DFT results

a Si vacancy near the interface of SiO2 on 4H-SiC(11-20), 3.8 Å into the 4H-SiC from interface 1, at a site bonded to 4 C by HSE06 (remark: one site in one model; the defect moves or rebonds away from this site; this method missed its lab check) -> trap energy ET − EV for the +2/+1 transition, with EV of 4H-SiC 1.14 eV, +2/+1 charge-transition level with respect to the 4H-SiC CBM, positive below it 2.00 eV, ε(+2/+1) − E_VBM, a-SiO2 3.53 eV, depth of the (+2/+1) defect level below the conduction band edge of amorphous SiO2 3.94 eV, trap energy ET − EV for the +1/0 transition, with EV of 4H-SiC 2.02 eV, +1/0 charge-transition level with respect to the 4H-SiC CBM, positive below it 1.11 eV
C interstitial near the Al2O3/4H-SiC(0001) interface, 4.4 Å from the C-face 4H-SiC (000-1) interface (interface 2) into the amorphous Al2O3, (1 Al + 2 O) bonded at q = +2, (3 Al + 1 O) bonded at q = -2 by r2SCAN (remark: one site in one model; includes a wider rearrangement of the stack; the same calculation in HSE06 missed its lab check) -> trap energy ET − EV for the +2/0 transition, with EV of 4H-SiC 1.03 eV, trap energy ET − EV for the 0/-1 transition, with EV of 4H-SiC 1.29 eV